DFT results

Formula & Space group & Functional & Result \\
\hline
Zr$_3$N$_2$ & R$\bar{3}$c & r²SCAN & average volume per atom 14.5 Å^3/atom \\
SrCeS$_3$ & Pnma & HSE & theoretical minimum direct band gap 1.62 eV; theoretical energy gap including spin-orbit interaction 1.46 eV \\